Simulation summary

PBEsol+DMFT predicts that H-phase Ti₂AlC (biaxially strained by +1.5% in the (10-10) plane) has a maximum long-time d-shell magnetic moment in the paramagnetic phase of 0.049 μB, a largest instantaneous d-electron local moment of 1.552 μB and a mass enhancement m*/m of 1.107.

PBEsol+DMFT gives Mo2 Ni1 Ru1 Si2 [P-4m2] a maximum long-time d-shell magnetic moment in the paramagnetic phase of 0.290 μB, a largest instantaneous d-electron local moment of 1.804 μB and a mass enhancement m*/m of 1.203.

PBEsol+DMFT predicts that Co7 Cu1 Ni2 [P3m1] (pressurized to 12 GPa) has a maximum long-time d-shell magnetic moment in the paramagnetic phase of 0.670 μB, a largest instantaneous d-electron local moment of 1.572 μB and a mass enhancement m*/m of 1.960.

PBEsol+DMFT gives Cl6 Cr1 Rb1 V1 [P-31c] (+1.5% biaxial strain in (0001), no Poisson relaxation) a maximum long-time d-shell magnetic moment in the paramagnetic phase of 3.004 μB and a largest instantaneous d-electron local moment of 3.127 μB.

PBEsol+DMFT predicts that Ge2 Nb1 Si4 W2 [Fmm2] has a maximum long-time d-shell magnetic moment in the paramagnetic phase of 0.061 μB, a largest instantaneous d-electron local moment of 1.700 μB and a mass enhancement m*/m of 1.030.

PBEsol+DMFT predicts that Cr3 Mn1 [Cmcm] (same cell size and shape as Cr₃Ru) has a maximum long-time d-shell magnetic moment in the paramagnetic phase of 0.661 μB, a largest instantaneous d-electron local moment of 2.128 μB and a mass enhancement m*/m of 1.501.

PBEsol+DMFT predicts that Ga9 Mn3 Y1 [C2/m] (+1.5% [001] uniaxial strain) has a maximum long-time d-shell magnetic moment in the paramagnetic phase of 1.630 μB, a largest instantaneous d-electron local moment of 2.466 μB and a mass enhancement m*/m of 2.689.

PBEsol+DMFT predicts that Cr2 Pd9 Zr1 [P4/mmm] has a maximum long-time d-shell magnetic moment in the paramagnetic phase of 4.135 μB and a largest instantaneous d-electron local moment of 4.256 μB.

PBEsol+DMFT predicts that Ru1 Se4 [C2/m] (biaxially strained by +1.5% in the (001) plane) has a maximum long-time d-shell magnetic moment in the paramagnetic phase of 0.000 μB, a largest instantaneous d-electron local moment of 1.377 μB and a mass enhancement m*/m of 1.063.

PBEsol+DMFT gives Ag2 In1 La4 Rh1 [R-3m] a maximum long-time d-shell magnetic moment in the paramagnetic phase of 0.030 μB, a largest instantaneous d-electron local moment of 1.202 μB and a mass enhancement m*/m of 1.009.

PBEsol+DMFT gives Ba2 Fe2 O5 [P4/mmm] (remark: not the ground state) a maximum long-time d-shell magnetic moment in the paramagnetic phase of 4.631 μB and a largest instantaneous d-electron local moment of 4.666 μB.

PBEsol+DMFT gives As1 Fe1 O6 Pb2 [Fm-3m] (remark: not the ground state) a maximum long-time d-shell magnetic moment in the paramagnetic phase of 4.682 μB and a largest instantaneous d-electron local moment of 4.713 μB.

PBEsol+DMFT predicts that Nb2 S7 Se1 Sn2 [P3m1] has a maximum long-time d-shell magnetic moment in the paramagnetic phase of 0.248 μB, a largest instantaneous d-electron local moment of 1.690 μB and a mass enhancement m*/m of 1.172.

PBEsol+DMFT predicts that LaFe4Al8 [I4/mmm] has a maximum long-time d-shell magnetic moment in the paramagnetic phase of 1.076 μB, a largest instantaneous d-electron local moment of 1.967 μB and a mass enhancement m*/m of 2.730.

PBEsol+DMFT predicts that Hf9 Nb1 O3 Ta2 [P-3m1] (-2.25% [0001] uniaxial strain) has a maximum long-time d-shell magnetic moment in the paramagnetic phase of 0.140 μB, a largest instantaneous d-electron local moment of 1.746 μB and a mass enhancement m*/m of 1.018.

PBEsol+DMFT gives Ru3Si [Fm-3m] a maximum long-time d-shell magnetic moment in the paramagnetic phase of 0.727 μB, a largest instantaneous d-electron local moment of 1.684 μB and a mass enhancement m*/m of 1.562.

PBEsol+DMFT predicts that F6 In1 Mn1 V1 [P312] has a maximum long-time d-shell magnetic moment in the paramagnetic phase of 4.913 μB and a largest instantaneous d-electron local moment of 4.921 μB.

PBEsol+DMFT predicts that Cr1 Cs1 S7 Sb2 [C2] has a maximum long-time d-shell magnetic moment in the paramagnetic phase of 3.110 μB and a largest instantaneous d-electron local moment of 3.319 μB.

PBEsol+DMFT predicts that Ca1 Co4 Mg1 [F-43m] has a maximum long-time d-shell magnetic moment in the paramagnetic phase of 0.686 μB, a largest instantaneous d-electron local moment of 1.515 μB and a mass enhancement m*/m of 2.373.

PBEsol+DMFT predicts that Co2 Fe4 Ge1 Si1 [P-4m2] (shear strain of +4.5% between the [001] and [100] directions) has a maximum long-time d-shell magnetic moment in the paramagnetic phase of 2.480 μB and a largest instantaneous d-electron local moment of 2.700 μB.

PBEsol+DMFT predicts that NbMo3Se7Te [P3m1] has a maximum long-time d-shell magnetic moment in the paramagnetic phase of 0.224 μB, a largest instantaneous d-electron local moment of 1.768 μB and a mass enhancement m*/m of 1.143.

PBEsol+DMFT predicts that Mn3 S1 Te2 [P3m1] (same cell size and shape as Zn₃STe₂) has a maximum long-time d-shell magnetic moment in the paramagnetic phase of 4.314 μB and a largest instantaneous d-electron local moment of 4.373 μB.

PBEsol+DMFT predicts that FeCo3Zn4 [P4/mmm] (+3% biaxial strain in the (001) plane) has a maximum long-time d-shell magnetic moment in the paramagnetic phase of 2.117 μB and a largest instantaneous d-electron local moment of 2.449 μB.

PBEsol+DMFT predicts that Cu1 Mn1 Rb1 Te2 [I-4m2] (+1.2% [001] uniaxial strain) has a maximum long-time d-shell magnetic moment in the paramagnetic phase of 4.764 μB and a largest instantaneous d-electron local moment of 4.790 μB.